HSE06 hybrid DFT predicts that tetragonal IrPt4Al5 [P4/mmm] has an energy of formation of -1.1 eV/atom.
r2SCAN meta-GGA predicts that trigonal Ba3Ta2CrO9 [P-3m1] has an energy of formation of -3.1 eV/atom.
DFT (PBEsol) gives rhombohedral TaGaO2 [R-3m] an energy of formation of -1.8 eV/atom.
SevenNet-l3i5 (machine-learned potential) predicts that tetragonal AlSr2NbO6 [P4/mmm] (P4/mmm configuration, 67% heteroatomic pairs) has an energy of formation of -2.9 eV/atom.
r²SCAN+rVV10 predicts that monoclinic C6H9BrN2S2 [C2/c] (remark: doubtful: it includes the strain energy of another functional's geometry) has an energy of formation of -0.1 eV/atom.
SevenNet-0 (machine-learned potential) predicts that monoclinic Mn2NbS4 [C2/m] has an energy of formation of -0.7 eV/atom.
HSE06 hybrid DFT gives orthorhombic Mg2HgSSe2 [Cmc21] an energy of formation of -1.1 eV/atom.
MS-B86bl predicts that monoclinic CaTa2Sb2O11 [Cm] (remark: doubtful: it includes the strain energy of another functional's geometry) has an energy of formation of -2.0 eV/atom.
BEEF-vdW predicts that tetragonal HfSb [P4/nmm] (remark: doubtful: it includes the strain energy of another functional's geometry) has an energy of formation of -0.4 eV/atom.
r2SCAN meta-GGA predicts that trigonal In3AlGa2P3Sb3 [P31c] has an energy of formation of -0.3 eV/atom.
HSE06 hybrid DFT gives tetragonal Co3Cu5 [P4/mmm] (remark: doubtful: it includes the strain energy of another functional's geometry) an energy of formation of 0.1 eV/atom.
PET-OMAD-S (machine-learned potential) predicts that kesterite-type Cu2ZnGeTe4 has an energy of formation of -0.1 eV/atom.